Task: estimate the r²SCAN+rVV10 result for NiSb2(110) (Pnnm) deposited on InGaN2(010) (Pmc2_1) [wurtzite (10-10)].
Answer: minimum interfacial distance 2.01 angstrom and interface dipole potential step ΔV 0.40 eV

Q: What does r²SCAN+rVV10 give for Co(0001) (P6_3/mmc) deposited on Sb2TeSe2(0001) (R3m)?
A: The minimum interfacial distance is 2.68 angstrom.

Task: estimate the r²SCAN+rVV10 result for R-3c LaCuO3(01-12) on I-4 ZnGa2Se4(100).
Answer: minimum interfacial distance 1.80 angstrom and interface dipole potential step ΔV 0.59 eV

Q: What does r²SCAN+rVV10 give for Pm-3m AuZn(110) on P21/m HfSe3(001)?
A: The minimum interfacial distance is 2.55 angstrom and the interface dipole potential step ΔV is -0.09 eV.